{"compound": "1T-niobium disulfide", "method": "r2SCAN", "N(E) within ~0.2 eV of EF [states/eV per atom]": 0.604, "⟨vF⟩ [10⁵ m/s]": 4.481}
{"compound": "monoclinic Pd4Co3Sn2", "space_group": "C2/m", "method": "PBEsol", "N(E) within ~0.2 eV of EF [states/eV per atom]": 1.072, "spin polarization P close to the Fermi level [%]": -63.20, "largest local spin magnetic moment μ_spin [μB]": 1.633}
{"compound": "Y2NiAl4Ge2", "space_group": "I4/mmm", "system": "-3.6% biaxial strain in the (110) plane, other dimensions held", "method": "MS-B86bl", "remark": "doubtful", "N(E) within ~0.2 eV of EF [states/eV per atom]": 0.333}
{"compound": "rhombohedral Sn5C4O", "space_group": "R-3m", "method": "LDA", "N(E) within ~0.2 eV of EF [states/eV per atom]": 0.192}
{"compound": "trigonal Mn2Pt5Co", "space_group": "P3m1", "method": "PBEsol", "N(E) within ~0.2 eV of EF [states/eV per atom]": 1.262, "spin polarization P close to the Fermi level [%]": 22.78, "largest local spin magnetic moment μ_spin [μB]": 3.525}
{"compound": "tetragonal FeZn2InN", "space_group": "P4/mmm", "method": "r2SCAN", "remark": "not the ground state; doubtful: the cell isn't fully relaxed", "N(E) within ~0.2 eV of EF [states/eV per atom]": 0.522, "spin polarization P close to the Fermi level [%]": -25.42, "largest local spin magnetic moment μ_spin [μB]": 2.856}
{"compound": "gamma′-NbCo3", "system": "-1.6% uniaxial deformation along [001]", "method": "LDA+SOC", "N(E) within ~0.2 eV of EF [states/eV per atom]": 1.066, "⟨vF⟩ [10⁵ m/s]": 2.525}
{"compound": "NiCu6", "space_group": "C2/m", "system": "-1.5% uniaxial strain along [010]", "method": "r2SCAN", "N(E) within ~0.2 eV of EF [states/eV per atom]": 0.409, "strain energy Es [meV atom⁻¹]": 1.267, "stress along the uniaxial loading direction (positive for tension) [GPa]": -2.662}
{"compound": "MnNiGa", "space_group": "P63/mmc", "method": "LDA", "N(E) within ~0.2 eV of EF [states/eV per atom]": 0.649, "spin polarization P close to the Fermi level [%]": -17.85, "largest local spin magnetic moment μ_spin [μB]": 2.544, "MCA energy (positive for easy-axis anisotropy) [meV atom⁻¹]": -0.024, "magneto-crystalline anisotropy energy (MAE) per volume (positive values favour an easy axis) [MJ/m³]": -0.328, "orbital magnetic moment of the most magnetic element [μB]": 0.004}
{"compound": "monoclinic PtPd2Zn6", "space_group": "C2/m", "system": "(001) biaxial strain, ε = -2.25%", "method": "r2SCAN", "N(E) within ~0.2 eV of EF [states/eV per atom]": 0.249, "strain energy Es [meV atom⁻¹]": 4.140, "average in-plane stress (σxx + σyy)/2 (tensile > 0) [GPa]": -2.239}
{"compound": "cubic TiTaFeRh", "space_group": "F-43m", "method": "r2SCAN+rVV10", "N(E) within ~0.2 eV of EF [states/eV per atom]": 0.770, "⟨vF⟩ [10⁵ m/s]": 3.629, "spin polarization P close to the Fermi level [%]": 31.03, "largest local spin magnetic moment μ_spin [μB]": 1.945}
{"compound": "orthorhombic SrCuSe2", "space_group": "Cmcm", "system": "fixed SrCuS2 cell", "method": "r2SCAN", "N(E) within ~0.2 eV of EF [states/eV per atom]": 0.128}
{"compound": "orthorhombic Cr2TaMoC4", "space_group": "Pmm2", "method": "LDA", "N(E) within ~0.2 eV of EF [states/eV per atom]": 0.482}
{"compound": "orthorhombic KCaNb2O6", "space_group": "Cmmm", "system": "+4.5% shear, axes [010] and [001]", "method": "PBEsol", "N(E) within ~0.2 eV of EF [states/eV per atom]": 0.176, "strain energy Es [meV atom⁻¹]": 5.941, "tangential stress [GPa]": 3.442}
{"compound": "tetragonal BaIrPb", "space_group": "P4/nmm", "system": "under an applied pressure of 4 GPa", "method": "PBEsol", "N(E) within ~0.2 eV of EF [states/eV per atom]": 0.707}
{"compound": "η2-AlCu", "system": "(001) biaxial strain, ε = +1.5%", "method": "PBEsol", "N(E) within ~0.2 eV of EF [states/eV per atom]": 0.210, "strain energy Es [meV atom⁻¹]": 4.143, "average in-plane stress (σxx + σyy)/2 (tensile > 0) [GPa]": 3.393}
{"compound": "δ-AuSn", "space_group": "P63/mmc", "system": "+2% biaxial strain in (0001), no Poisson relaxation", "method": "PBEsol+D3(BJ)", "N(E) within ~0.2 eV of EF [states/eV per atom]": 0.331, "⟨vF⟩ [10⁵ m/s]": 11.52, "strain energy Es [meV atom⁻¹]": 11.08, "average in-plane stress (σxx + σyy)/2 (tensile > 0) [GPa]": 4.050}
{"compound": "orthorhombic MnFe3Co2Ni2", "space_group": "Amm2", "system": "under an applied pressure of 20 GPa", "method": "r2SCAN", "N(E) within ~0.2 eV of EF [states/eV per atom]": 0.862, "spin polarization P close to the Fermi level [%]": -44.45, "largest local spin magnetic moment μ_spin [μB]": 2.973}
{"compound": "tetragonal LuCuSb2", "space_group": "P4/nmm", "method": "r2SCAN", "N(E) within ~0.2 eV of EF [states/eV per atom]": 0.298}
{"compound": "orthorhombic AgSn", "space_group": "Cmmm", "method": "r2SCAN", "remark": "doubtful", "N(E) within ~0.2 eV of EF [states/eV per atom]": 0.404}
{"compound": "tetragonal Mg2Au2Ga", "space_group": "P4/mbm", "method": "LDA", "N(E) within ~0.2 eV of EF [states/eV per atom]": 0.307, "total-energy difference E − E_Immm [meV atom⁻¹]": 2.57}
{"compound": "MnFe3", "space_group": "R-3m", "system": "+2.4% uniaxial strain along [0001]", "method": "PBEsol", "N(E) within ~0.2 eV of EF [states/eV per atom]": 1.237, "⟨vF⟩ [10⁵ m/s]": 2.634, "spin polarization P close to the Fermi level [%]": 52.74, "largest local spin magnetic moment μ_spin [μB]": 2.004, "stress along the uniaxial loading direction (positive for tension) [GPa]": 7.153}
{"compound": "HfTi2C2", "space_group": "P3m1", "method": "r2SCAN", "N(E) within ~0.2 eV of EF [states/eV per atom]": 0.346}
{"compound": "trigonal SnHf2S5Te", "space_group": "P3m1", "method": "HSE06+D3(BJ)", "N(E) within ~0.2 eV of EF [states/eV per atom]": 0.140}